Calculated properties

| Formula | Symmetry | Case | Method | Remark | Result |
|---|---|---|---|---|---|
| Mo3Si (trimolybdenum silicide) | Pm-3n, cubic | (211) slab, outer planes as cut: Mo2/Mo2/Mo2Si2/Mo2 at depths of 0.0/1.0/1.5/2.0 Å | r²SCAN+rVV10//rev-vdW-DF2 | not checked against measurements | surface energy (at mid-range chemical potentials) 3.60 J/m² |
| breakup of the loosely bound anionic complex GeF4(NH3)⁻ into free F⁻ and neutral GeF3(NH3) in vacuum | - | - | ωB97M-V//ωB97X-D3(BJ) | not checked against measurements | dissociation energy at 0 K 3.01 eV |
| amorphous indium gallium zinc oxide with an atomic ratio of In:Ga:Zn = 1:1:2 | - | O atom (of a hydroxyl; neighbours Ga at 1.90 Å (which has 4 O), Zn at 2.07 Å (5 O); H at 0.978 Å; 0.98 Å from the defect) at interstitial H (charge +1; as a hydroxyl; nearest metals Ga at 2.4 Å, Zn at 2.6 Å, Zn at 2.8 Å, Ga at 2.8 Å and In at 3.0 Å) | LAK on r²SCAN geometries | such values missed their lab check; a learned potential made the glass | quadrupole coupling C_Q of ¹⁷O -5.87 MHz; field-gradient asymmetry η 0.73 |
| TiN (titanium nitride) | Fm-3m, cubic | Cu in solid solution, chemical potentials bounded by the elemental phases or spontaneous vacancy formation, competing compounds not considered | r2SCAN | this method missed its lab check | equilibrium activation energy of diffusion by Ti vacancies, from its most stable site (Ti-rich) 5.37 eV; equilibrium activation energy of diffusion by N vacancies, from its most stable site (Ti-rich) 2.87 eV; equilibrium activation energy of diffusion by Ti vacancies, from its most stable site (N-rich) 2.94 eV; equilibrium activation energy of diffusion by N vacancies, from its most stable site (N-rich) 9.31 eV |
| amorphous Si3N4 with 4.3 NH2 and 4.3 NH per nm² | - | reaction [C2H3O2]* + TiCl4 → Cl* + [C2H3O2]TiCl3 at a full inhibitor layer of acetic acid (bound by AcOH + NH2* → C2H3O2* + NH3; 4.3 per nm²), less one molecule per cell,, 1.16 nm² cell, gas at 10 Pa | transition-state theory on optB88-vdW//r²SCAN+rVV10 | not checked against measurements; its edge-sharing tetrahedra may be unusually reactive; one patch of a glass that a learned potential made; the slab has a lower form; with estimated vibrations | log10 of the net rate per site in s⁻¹, ignoring competing reactions (150 °C) -12.4; log10 of the net rate per site in s⁻¹, ignoring competing reactions (250 °C) -7.6; log10 of the net rate per site in s⁻¹, ignoring competing reactions (350 °C) -5.8 |
| amorphous indium gallium zinc oxide with an atomic ratio of In:Ga:Zn = 2:1:1 | - | O atom (bonded to 1 In, 1 Ga and 2 Zn at 1.89 to 2.14 Å), no defects, quench #6 | LAK on r²SCAN geometries | such values missed their lab check; a learned potential made the glass | quadrupole coupling C_Q of ¹⁷O 4.17 MHz |
| tmeda adsorbed on Si-terminated CoSi2(111) | - | tmeda: tetramethylethylenediamine | detailed balance with unit sticking on rev-vdW-DF2 | this method missed its lab check on binding energies | log10 of the desorption rate constant in s⁻¹ (200 °C) 2.9; log10 of the desorption rate constant in s⁻¹ (300 °C) 5.7; log10 of the desorption rate constant in s⁻¹ (400 °C) 7.6 |
| amorphous indium gallium zinc oxide with an atomic ratio of In:Ga:Zn = 10:1:1 | - | O atom (neighbours Zn at 1.94 Å (which has 4 O), Ga at 1.99 Å (5 O), In at 2.19 Å (6 O), In at 2.37 Å (6 O); 1.52 Å from the defect) at an O vacancy (charge +2; the missing O was bonded to 3 In and 1 Zn; nearest metals Zn at 2.1 Å, In at 2.2 Å, In at 2.3 Å, In at 2.3 Å and Ga at 3.4 Å), smeared by 1 eV, energy axis anchored to the peak position measured for ZnO | LAK with a full core hole on r²SCAN geometries | such values missed their lab check; a learned potential made the glass | onset of the O K-edge absorption (where the cross-section reaches 0.25 Mb) 532.10 eV; centroid of the O K-edge absorption (over 528 to 548 eV) 538.40 eV; peak energy of the O K-edge absorption (1st of 2 peaks) 534.4 eV; peak energy of the O K-edge absorption (2nd of 2 peaks) 539.6 eV |